| Crystal | Symmetry | Case | Functional | Remark | Result |
|---|---|---|---|---|---|
| AsIn2P | No. 123 | - | PET-OMAD-S (machine-learned potential) | without LO-TO splitting | highest-frequency Γ mode without LO–TO splitting 214 1/cm |
| MgZn7O8 | Cm | neutral Zn vacancy (site 6 of 7), 32-atom cell, from the pure elements | HSE06 | doubtful: it includes the strain energy of another functional's geometry | formation energy E_f 6.79 eV |
| In3GaAl6As6Sb4 | C2 | - | PET-OMat-S+D3(BJ) (machine-learned potential) | - | polycrystalline shear modulus in the Voigt-Reuss-Hill approximation 29.20 GPa; Young's modulus E in the Hill approximation 75.04 GPa; highest zone-center phonon frequency of the computed cell 354.9 1/cm; energy relative to the composition-weighted average of Ga2Al3As3Sb2 and In2Al3As3Sb2 in their I-4m2 forms 0.036 meV atom⁻¹; polycrystalline Poisson's ratio ν (Hill average) 0.285; estimated Vickers hardness (empirical correlation) 4.409 GPa |
| AgCoCu | No. 12 | - | PBEsol | - | bulk modulus B_0 157 GPa |